Simulation summary

- Cmcm CaAg(010) on R-3c AlF3(0001): r2SCAN+rVV10 with HSE06 band edges (remark: this method failed a lab check: a barrier's change between two metals on one substrate) electron barrier 2.61 eV, hole barrier 8.14 eV